Computed values

## NH3 on η2-CuAl(001), Al/Cu termination, axes chosen so that b < c < a
detailed balance with unit sticking on optB88-vdW//rev-vdW-DF2 results
remark: the same calculation in rev-vdW-DF2 missed its lab check on binding energies
log10 k_des (s⁻¹) at 200 °C: 4.5
log10 k_des (s⁻¹) at 300 °C: 6.4
log10 k_des (s⁻¹) at 400 °C: 7.6

## H/Ge(001)-(2×1), reaction H(g) + H* → H2(g) (abstraction by a radical) at a surface Sn atom next to Ge, cell cross-section 2.56 nm² parallel to the surface
rev-vdW-DF2//r²SCAN+rVV10 results
remark: not checked against measurements
energy of the separated products relative to the separated reactants: -2.03 eV
reaction energy from separated reactants to adsorbed products, before desorption: -2.06 eV
energy of desorption of the gaseous product: 0.03 eV

## m-phase ZrO2(010) film between TiN(001) contacts with 5.5 added oxygen atoms per square nanometer, Zr atom (bonded to 6 O at 2.03 to 2.31 Å and 1 F at 2.14 Å; bonded to the added F; 3.3 Å into the monoclinic ZrO2(010) from the electrode's outer plane) at F on O's site (2.0 Å into the monoclinic ZrO2(010) from the electrode's outer plane) in a stack
PBEsol ΔSCF on r²SCAN geometries results
remark: atoms' shifts narrowly missed their lab check; one small model of the interface; a final state screened by an electron from the metal, up to 1 eV under the poorly screened one; the oxide's binding energies are probably too high
Zr 3d BE shift vs. ZrF4(g) (solid from E_F, gas from E_vac): -8.81 eV

## an antiparallel bilayer of CdI2-type ZnBr2 in AbC AcB stacking, sites lettered from the bottom, anions in capitals
optB86b-vdW results
remark: not checked against measurements
ΔV (top vacuum − bottom vacuum): 5.9 mV
interlayer shear frequency ω_S in the rigid-layer model: 13.7 cm⁻¹
rigid-layer LBM frequency: 28.7 cm⁻¹
V_top − V_bottom (mean electrostatic potential at each layer's atoms): 6.2 mV

## HfZrO4 (Pc), Al on Hf's site next to N on O's site, polar orthorhombic phase, Hf and Zr in alternate (001) planes, charge +3, spin 1/2, on the O site with 2 Hf and 1 Zr at a mean 2.11 Å, about C1 symmetry, nucleus: Hf with 7 O at 2.08 to 2.28 Å, 3.03 Å from the atom with the most spin
HSE06 results
Voronoi spin population of the atom: 0.002 electrons

## the reaction HN(CH3)2* → N(CH3)2* + H* on Al/Ru-terminated RuAl(110)
harmonic transition-state theory on r²SCAN+rVV10//rev-vdW-DF2 results
remark: the same calculation in rev-vdW-DF2 missed its lab check on barriers; the slab's lower magnetic state isn't used
log10 of the forward rate coefficient in s⁻¹ at 200 °C: 3.4
log10 of the forward rate coefficient in s⁻¹ at 300 °C: 5.2
log10 of the forward rate coefficient in s⁻¹ at 400 °C: 6.5
log10 of the site-normalized backward rate constant in s⁻¹ at unit coverages, 300 °C: 3.3
log10 of the reactive sticking coefficient at 300 °C: -0.3

## amorphous Ga-Zn mixed oxide with a molar Ga-to-Zn ratio of 1:1, Ga atom (bonded to 4 O; 3.92 Å from the defect) at interstitial H (charge -1; as a hydroxyl; nearest metals Zn at 2.4 Å, Zn at 2.4 Å, Zn at 2.6 Å, Zn at 2.7 Å and Zn at 3.2 Å)
r2SCAN results
remark: not checked against measurements; a learned potential made the glass; metals trap two of the electrons; includes a lasting rearrangement of the glass; without the cell's charged background, about 0.2 eV higher per unit of positive charge; with the core hole its sign may differ
initial-state Ga 1s core-level binding energy shift relative to the Ga average in the defect-free film: -0.40 eV
initial-state contribution to the Ga 1s binding energy shift, referenced to the same atom with no defect present: 0.23 eV

## the aqueous equilibrium [Mn(H2PO4)(H2O)5]⁺ + H2PO4⁻ ⇌ [Mn(H2PO4)2(H2O)4] + H2O, ligand, in any protonation state: phosphate
r²SCAN-D4/SMD//B3LYP-D4 with no outer waters results
remark: the same calculation in ωB97M-V/SMD missed its lab check; the method's mean absolute error on like measurements is 10.1 log units
log₁₀ K_bind (25 °C): 7.4